Calculated properties

| crystal | symmetry | system | functional | remark | result |
|---|---|---|---|---|---|
| Al₂MnGe | - | (001)-oriented film, roughly 8 angstroms thick, using the ordered phase's crystallographic axes, outermost aluminum atoms replaced by thallium | BEEF-vdW | - | density of states within about 0.2 eV of the Fermi level 0.656 states/eV per atom; spin polarisation near the Fermi level -58.42 %; largest spin moment on one atom 2.421 μB |
| Bi₄Pt₃Te₂(101̄0) surface | P31m, #157 | 18.3 Å thick film | HISS | - | density of states within about 0.2 eV of the Fermi level 0.347 states/eV per atom |
| TaNbVW | F-43m | (110) surface, 11.2 Å film | HISS+SOC | - | density of states within about 0.2 eV of the Fermi level 0.817 states/eV per atom |
| Ti₂TaHfSe₈ | Cm, #8 | freestanding sheet, N = 2 layers | r2SCAN+D3(BJ) | - | density of states within about 0.2 eV of the Fermi level 0.379 states/eV per atom |
| Cu₂NiSr(101̄0) surface | R3̄m, #166 | 4.7 Å thick film | HSE06 hybrid DFT | - | density of states within about 0.2 eV of the Fermi level 0.314 states/eV per atom |
| AuPt₅V₄(110) surface | P4/mmm, #123 | 5.7 Å thick film | HSE06 hybrid DFT | - | density of states within about 0.2 eV of the Fermi level 0.629 states/eV per atom |
| Mg3Ru | I4/mmm | - | HSE06 hybrid DFT | - | density of states within about 0.2 eV of the Fermi level 0.450 states/eV per atom |
| Ag₂RhMg₆(0001) surface | P3̄m1, #164 | 8.7 Å thick film | BEEF-vdW | doubtful | density of states within about 0.2 eV of the Fermi level 0.502 states/eV per atom |